Calculated properties

transition state of the gas-phase reaction Hf(CH3O)3Cp + C6H5OH → Hf(OC6H5)(CH3O)2Cp + CH3OH, singlet path; second reactant: a molecular model of a phenolic hydroxyl; surface modeled: an oxidised carbon mask, or a resist / ωB97X-D3(BJ) / Hf-O distance (breaking bond) 2.17 Å / Hf-O Mayer bond order (breaking bond) 0.56 / H-O distance (breaking bond) 1.20 Å / H-O Mayer bond order (breaking bond) 0.47 / Hf-O distance (forming bond) 2.33 Å / Hf-O Mayer bond order (forming bond) 0.39
HfO2 model cluster Hf(OH)3-OHf(OH)3 at the first transition state of its hafnium–oxygen bond cleavage by HF in aqueous medium, 3 further explicit waters, etchant at 1 mol/L, a path on which the metal first binds the new group; at this point: Hf-F forms / B3LYP-D4/C-PCM / Hf-O distance (bond to the leaving group) 2.133 Å / magnitude of the imaginary frequency 82 cm-1 / Hf-F distance (forming bond) 2.968 Å / angle between the forming bond and the bond to the leaving group 73 degrees